Computed values

Within r2SCAN meta-GGA, a near-interface Si dangling bond backed by three N, Si3N4 on the polar faces of GaN (1.0 Å into the amorphous Si3N4 from interface 2, the N face, (000-1), of GaN against Si3N4, total charge 0, reaction: Si• + HF → Si-F + H) (remark: one path at one site in one model; the released atom ends up bonded, not free; the top is that of the reactants' approach, before the bond breaks; not checked against measurements) is found to have a TS energy referenced to the separated reactants, neutral dangling bond and gas-phase HF of -0.04 eV. Within HISS, threefold-coordinated Si atom bonded to two Si and one O, close to the HfO2/Si(001) interface (0.6 Å into the Si from interface 2, the lower (001) face of Si against HfO2, total charge 0, reaction: among the atoms of Si• + HF, a step that breaks Hf-F and O-Hf and forms Si-F) (remark: one path at one site in one model; a more direct path may be much lower; not checked against measurements) is found to have a TS energy referenced to the separated reactants, neutral dangling bond and gas-phase HF of 0.04 eV.